LAK on r2SCAN geometries gives an O atom (bonded to 1 In and 3 Ga; 3.16 Å from the defect) at an O vacancy (charge 0; the missing O was bonded to 2 In, 1 Ga and 1 Zn; nearest metals In at 1.8 Å, Zn at 1.9 Å, Ga at 2.2 Å, In at 2.7 Å and Zn at 3.2 Å) in amorphous InGaZnO4 (remark: such values missed their lab check; a learned potential made the glass) a ¹⁷O quadrupolar coupling constant C_Q of -2.76 MHz.